First-principles data

Task: estimate the LDA result for Sc3InN4 (P-43m).
Answer: mixing energy relative to ScN and InN in the F-43m structure -2.352 meV per atom